Calculated properties

At the r2SCAN molecular dynamics level, a knocked-on nitrogen atom in disilicon dinitride oxide (sinoite (c < b < a), bonded to 3 Si, 200-atom model, 0 K, kick ~3° from a bond line, into that neighbour, 3° from aiming at a bonded neighbour, 167° off c, trajectory line 0.1 Å from the Si atom 1.7 Å ahead, 74 eV knock-on, one trajectory) shows a recoil atom displacement after 291.66 fs of 2.83 angstrom and a recoil atom displacement after 437.78 fs of 2.84 angstrom.